crystal  system  theory  m(Cl) within the atomic spheres at t = 9.64 fs [μ_B]  m(Cl) within the atomic spheres at t = 20.11 fs [μ_B]  m(Cl) within the atomic spheres at t = 30.98 fs [μ_B]  m(Cl) within the atomic spheres at t = 42.61 fs [μ_B]  m(Cl) within the atomic spheres at t = 53.04 fs [μ_B]  m(Cl) within the atomic spheres at t = 66.41 fs [μ_B]
clean Mo(100) surface after addition of 20.2 Cl/nm²  recoil ejection of Cl from the surface, kick along the outward normal to the Cl atom, which has 1 Cl-Mo bond to the surface and lies 2.27 Å below the highest atom, 0.79 nm² cell at 0 K, one trajectory after a recoil of 5.484 eV  r2SCAN molecular dynamics  0.01  0.00  0.01  0.05  0.07  0.09